Computed values

With PBE+D3(BJ), we obtain for a two-dimensional structure of SnPtS₂Se₂ (space group Pm) (1 ML) (remark: doubtful) an ionization potential of 5.85 eV. With PBE, we obtain for a Si₂CGe(100) slab (space group P4̄m2) (12.2 Å thick film) a computed band gap of 0.00 eV. Calculations on a neutral missing sodium atom in NaSi₂ (space group P4₁32) (24-atom host supercell, Na-rich regime) with PET-MAD-S 1.6+D3(BJ) (machine-learned potential) yield a formation energy of 2.02 eV. With rev-vdW-DF2, we obtain for a two-dimensional structure of BN (space group Fmm2) (2 monolayers) an ionization potential of 5.92 eV. With vdW-DF-cx, we obtain for a PtNiZn₂(110) slab (space group Pmmm) (6.4 Å thick film) a work function of 4.65 eV. Calculations on BiSbAsPO₈ (space group Pm) with SevenNet-l3i5 (machine-learned potential) yield a highest zone-centre vibration of the computed cell of 960.9 cm⁻¹. Calculations on a two-dimensional structure of SnSSe (space group P2₁/m) (2 monolayers) with MACE-MPA-0+D3(BJ) (machine-learned potential) yield a cleavage energy of 0.37 J/m². With PBE, we obtain for a sheet of Hf2ZrSe2S4 an ionization potential of 5.87 eV.